Computed values

[rev-vdW-DF2] cleavage of adsorbed SiHOC(CF3)(CHC(CF3)(O)) into surface-bound hexafluoroacetylacetonate and SiH on the (0001) face of ruthenium, hfac: hexafluoroacetylacetonate (remark: not checked against measurements): reaction energy at infinite separation of the adsorbed species = -0.12 eV